Calculated properties

1. β-Si₃N₄, Oᵢ-Hᵢ associate, charge 0, spin 1/2, about C1 symmetry, nucleus: H with 1 O at 0.97 Å, part of the defect, 0.97 Å from the atom with the most spin: PBEsol on HSE06 geometries (remark: this charge is never the stable one) isotropic hyperfine constant a of the ¹H nucleus -34.0 MHz, T(¹H) (A∥ = A_iso + 2T) 27.1 MHz, net unpaired spin inside the atomic Voronoi polyhedron 0.022 electrons
2. fluorinated α-Al2O3(0001), with 15.3 bridging F per nm², after adsorbing 2.9 HF per nm², removal of one surface atom as AlF3(g), 1.37 nm² cell: RPBE//r2SCAN+rVV10 (remark: not checked against measurements; a rebuilt layer, which a real surface needn't reach; an upper bound) ΔE_rem (minimum over sites found, any ligands supplied by the surface) 1.94 eV
3. a-SiO₂ with an OH site density of 4.1 sites/nm², reaction O-H* + Ru(C6H6)(chd) → O-Ru(C6H6)(chd·H)* (Ru(C6H6)(chd) = (benzene)(1,3-cyclohexadiene)ruthenium) at a full inhibitor layer of acetic acid (bound by AcOH + OH* → C2H3O2* + H2O; 3.4 per nm²), 1.45 nm² supercell, gas pressure 10 Pa: transition-state theory on HSE06-D3(BJ)//r2SCAN+rVV10 (remark: not checked against measurements; a spectator ligand has slipped on or left its metal; one patch of a glass that a learned potential made; the slab has a lower form; with estimated vibrations) Arrhenius activation energy E_a with the adsorbed state as initial state, T = 250 °C 2.89 eV, log10 of the forward rate constant from the adsorbed state (s⁻¹) at 250 °C -15.3, common logarithm of the rate coefficient for the reverse process (per second) at 250 °C 0.9, log10(forward TOF / s⁻¹) at 250 °C, without the back reaction -22.6
4. cubic BAs (F4̄3m), Fᵢ center: DFT-HSE06 (remark: a lower state may be missing; this method missed its lab check) most positive stable charge 1 e, lowest stable charge state q -1 e
5. (100) surface of Si₀.₅Ge₀.₅ in the 2×1 reconstruction with one H at each end of every dimer, etch step (*Ge)(*GeH)(*Si)SiF + HF(g) + H2O(g) → (*Ge)(*GeH)SiF2 + *SiH + H2O(g) (HF breaking the Si-Si back bond, with H2O as the proton's relay), target Si bound before the step to F at 1.61 Å, another Si at 2.36 Å and two Ge neighbours at 2.40 and 2.46 Å, 2.36 Å bond severed, in-plane cell area 1.22 nm²: transition-state theory on r2SCAN+rVV10 (remark: this method missed its lab check on barriers; one random arrangement of the alloy) log10 of the rate constant in s⁻¹ for reaction from the adsorbed state at 25 °C -7.3, log10 of the rate constant in s⁻¹ for reaction from the adsorbed state at 250 °C 0.6, log10 of the rate constant in s⁻¹ for reaction from the adsorbed state at 600 °C 4.7
6. amorphous indium gallium zinc oxide with an atomic ratio of In:Ga:Zn = 4:2:3, O atom (neighbours Zn at 1.97 Å (which has 4 O), Zn at 1.98 Å (4 O), In at 2.14 Å (5 O), In at 2.22 Å (5 O); 2.64 Å from the defect) at interstitial H (charge 0; as H on metal; nearest metals Zn at 1.7 Å, In at 2.4 Å, Zn at 3.0 Å, In at 3.2 Å and Zn at 3.2 Å): HSE06 on r2SCAN geometries (remark: a learned potential made the glass; the structure isn't a minimum in HSE06; this form is never the stable one in HSE06) ¹⁷O Fermi contact term -19.0 MHz, principal ¹⁷O HFCC (smallest in magnitude) -7.1 MHz, ¹⁷O hyperfine tensor eigenvalue of second-largest magnitude -7.4 MHz, ¹⁷O hyperfine principal value (largest in magnitude) -42.5 MHz
7. clean TiN(100) surface, reaction Ru(EtCp)2 → C14H17Ru* + H* (by C-H scission, on the surface's metal atoms; Ru(EtCp)2 = bis(ethylcyclopentadienyl)ruthenium) at a full inhibitor layer of hexafluoroacetylacetone (enol) (bound by Hhfac → C5HO2F6* + ½ H2; 2.8 per nm²), 1.78 nm² supercell, gas pressure 10 Pa: transition-state theory on rev-vdW-DF2//r2SCAN+rVV10 (remark: not checked against measurements; from a constrained structure, not a true saddle; its electronic state is in doubt; the final products' energy is unknown; with estimated vibrations) log10(r_net / s⁻¹) per site at 150 °C, competing reactions neglected -36.6, log10(r_net / s⁻¹) per site at 250 °C, competing reactions neglected -29.8, log10(r_net / s⁻¹) per site at 350 °C, competing reactions neglected -25.1
8. surface decomposition of CH₃CNC(CH₂)CH₂* to CH₂C(CH₂)NCCH₂* + H* on the Al termination of θ-CuAl₂(001): RPBE//rev-vdW-DF2 (remark: the surface itself rearranges) E_TS − E_IS, with the adsorbed reactant as initial state 1.02 eV